Computed values

TaMoInC (tantalum molybdenum indium carbide) (P6̄m2, no. 187); GGA-PBEsol; lowest zone-centre optic mode frequency (negative when imaginary) 59.23 cm^-1; 300 K lattice-scattering resistivity in the basal plane 22.99 μΩ·cm; e-ph resistivity at 300 K (I ∥ c) 129.0 μΩ·cm; electron-phonon coupling parameter 0.528; electron mean free path λ (300 K) 4.429 nm
Se3 Ta1 Te1 W1 (P3m1, no. 156), +3% shear strain between [0001] and [1-100]; r²SCAN+D3(BJ); lowest zone-centre optic mode frequency (negative when imaginary) 17.92 cm^-1
AgCd₂InS₄ (silver cadmium indium sulfide) (I4̄2m, no. 121), at 1.5 GPa; r²SCAN; lowest zone-centre optic mode frequency (negative when imaginary) 38.27 cm^-1
ilmenite cadmium metastannate; GGA-PBEsol; lowest zone-centre optic mode frequency (negative when imaginary) 102.7 cm^-1; isotropic average of the lattice thermal conductivity tensor at 300 K 7.394 W/(m·K); κL perpendicular to c at 300 K 8.245 W/(m·K); lattice thermal conductivity in the c direction at 300 K 5.692 W/(m·K); orientation-averaged phonon thermal conductivity at 300 K for isotopically pure material 7.490 W/(m·K)
W-Mo-Ru compound W₂MoRu (Fm3̄m, no. 225); PET-OMAD-S (machine-learned potential); lowest zone-centre optic mode frequency (negative when imaginary) 94.96 cm^-1
Sn₂S₃ (tin sesquisulfide) (P3̄m1, no. 164), on the lattice of Sn2Se3; rVV10; lowest zone-centre optic mode frequency (negative when imaginary) 36.83 cm^-1
Al3 B1 In1 Sb5 (Imm2, no. 44); r²SCAN; lowest zone-centre optic mode frequency (negative when imaginary) 38.68 cm^-1
Ag1 B1 Co2 O4 (I4̄2m, no. 121); GGA-PBEsol (remark: not the ground state); lowest zone-centre optic mode frequency (negative when imaginary) 89.83 cm^-1